SCAN run on AlAg2MgBa (space group I-4m2) finished: density of states within about 0.2 eV of the Fermi energy = 0.537 states/eV per atom
GFN1-xTB (tight binding) run on InAl3P2As2 (space group P-4m2), +2% uniaxial strain along [110] finished: E_strain = 1.398 meV atom⁻¹, uniaxial stress (tension positive) = 1.033 GPa